First-principles data

At the RPBE//rev-vdW-DF2 level, the SiI2CH3 adsorbate on a Mo/Si-terminated (110) slab of tetragonal MoSi2 (remark: the same calculation in rev-vdW-DF2 missed its lab check) shows a formation energy (against CH4(g), SiH4(g), HI(g) and H2(g)) of -2.21 eV.

According to LC-ωPBE-D3(BJ)/SMD//B3LYP-D4, HF attack on a GeH(SiH3)2-OH cluster representing SiGe with Ge–O bond rupture in aqueous medium (1 M etchant, 3 more waters treated explicitly, associative channel) (remark: this method missed its lab check; no saddle was found, so a constrained structure stands in for it) has a Gibbs energy of the second transition state relative to the separated reactants (Ge-O breaks, 25 °C) of 20.4 kJ/mol.